Within r2SCAN+rVV10, AlSb₂Te (P4/mmm) is found to have a formation energy from the elements of -0.04 eV/atom.

intermetallic SrMgPd (P2₁/c) was studied in r2SCAN, from the optical spectrum, where its Drude plasma energy ħω_p equals 3.78 eV.

AlPO₄ (I4̄) was studied in r2SCAN+rVV10, where its calculated VBM–CBM gap equals 6.51 eV. When AlPO4 (phase not stated) is measured, the optical gap is 8.1 eV.

α-WSnO₄ was studied in DD-RSH-CAM with spin-orbit coupling, where its calculated difference between the lowest direct and fundamental band gaps (E_dir − E_g) in DD-RSH-CAM equals 0.01 eV.

Within DFT (r2SCAN), Sc₃SbTe₂ (R3̄m) is found to have an atomic volume of 25.6 Å3/atom.

langbeinite-type Na₂Mg₂S₃O₁₂ was studied in hybrid DFT (HSE06), where its calculated E_g (direct) equals 6.94 eV.

V₂Si₂O₇ (P1̄) was studied in hybrid DFT (HSE06), where its calculated VBM–CBM gap equals 3.22 eV.

The (111) facet of molybdenum zinc nitride (Mo₃Zn₂N) (P4₁32) was studied in DFT (r2SCAN), where its surface energy equals 2.26 J/m^2.